According to r2SCAN, LaGdCu2O4 in P-3m1 has an energy of formation of -2.48 eV/atom.
According to r2SCAN, AlGa$_{2}$Ni$_{3}$ in P-3m1 has an energy of formation of -0.47 eV/atom.
According to r2SCAN+rVV10, Ba$_{6}$Po$_{5}$Se in C2/m has an energy of formation of -1.94 eV/atom.
At the r2SCAN+rVV10 level, InNaK$_{2}$Sb$_{2}$ in Cmce shows an energy of formation of -0.62 eV/atom.
At the r2SCAN level, Sc6Ru5Ga in Immm shows an energy of formation of -0.64 eV/atom.
At the r2SCAN+U level, UCa$_{2}$K$_{3}$O$_{6}$ in C2/m shows an energy of formation of -2.86 eV/atom.
According to r2SCAN, Ta7In in Cmmm has an energy of formation of -0.01 eV/atom.
According to r2SCAN+rVV10, AlPS$_{4}$ in P2$_{1}$/c has an energy of formation of -0.69 eV/atom.
At the r2SCAN level, Mg4Pd2Au3 in C2/m shows an energy of formation of -0.61 eV/atom.
At the r2SCAN level, tetragonal BaCaMo2O8 in I-4m2, no. 119 shows an energy of formation of -2.67 eV/atom.
According to r2SCAN, IrLa$_{2}$Ge$_{2}$ in C2/m has an energy of formation of -0.95 eV/atom.
According to r2SCAN, Al$_{3}$CuY$_{3}$ in C2/m has an energy of formation of -0.45 eV/atom.